DFT-PBE run on HfTlAlAs2 in P-4m2 finished: density of states N(E) averaged over approximately E_F ± 0.2 eV = 0.716 states/eV per atom